Simulation summary

* diamond cubic Si in Fd-3m, Ge on Si's site next to Ge on Si's site, charge 0: DFT-r2SCAN (remark: such values missed their lab check; one k-point can split like atoms by about 0.3 eV; the frozen core may make Si's shifts 10 to 20% too large) initial-state Si 2p binding-energy shift from the perfect crystal (mean over 6 atoms 3.0 Å from the defect's centre) 0.04 eV, initial-state Si 2p binding-energy shift from the perfect crystal (mean over 2 atoms 4.0 Å from the defect's centre) 0.00 eV, initial-state Si 2p binding-energy shift from the perfect crystal (mean over 6 atoms 4.9 Å from the defect's centre) -0.01 eV